compound & symmetry & functional & E_f [eV atom⁻¹] \\
\hline
ErMn12C6 & R-3m & PBE & -0.1 \\